{"compound": "V_O with NH added, near the amorphous Al2O3/amorphous InGa3Zn2O8 interface", "system": "z = 0.7 Å into amorphous Al2O3, with z = 0 at interface 1", "method": "TASK", "remark": "one site in one model; a metastable level in HSE06; includes a wider rearrangement of the stack; the same calculation in HSE06 missed its lab check", "Et − Ev (+2/+1), a-InGa3Zn2O8 [eV]": 1.12}